Calculated properties

## ZrCl4 on clean α-MoO3(010), molecular adsorption, coverage 0.77 nm⁻²
RPBE-D3//r2SCAN+rVV10 results
remark: not checked against measurements
adsorption energy, defined as E(adsorbate/surface) − E(surface) − E(free adsorbate): -0.43 eV